Simulation summary

[r2SCAN+SOC] Nb₄W₂Mo₃ (P3̄m1, No. 164) (remark: doubtful: it includes the strain energy of another functional's geometry): formation energy from the elements = -0.1 eV atom⁻¹
[HSE06] LiSO₃F (C2/m, No. 12) (remark: doubtful: it includes the strain energy of another functional's geometry): formation energy from the elements = -1.9 eV atom⁻¹
[PET-MAD-S 1.6 (machine-learned potential)] ordered Cs₀.₂Rb₀.₈Br (Immm, No. 71): formation energy from the elements = -2.1 eV atom⁻¹
[PET-OMat-S (machine-learned potential)] LaScZnIn (P4₂/mmc, No. 131): formation energy from the elements = -0.3 eV atom⁻¹
[PET-OMat-S (machine-learned potential)] Rb2LiDyBr6 (P4/mmm): formation energy from the elements = -1.9 eV atom⁻¹
[GGA-PBEsol] La₄In₂O (I4/mmm, No. 139): formation energy from the elements = -1.1 eV atom⁻¹
[GGA-PBEsol] Sc₃Pt₂Sn₃ (P6̄2m, No. 189): formation energy from the elements = -1.0 eV atom⁻¹
[HSE06] In₃P₂As (C2, No. 5): formation energy from the elements = -0.3 eV atom⁻¹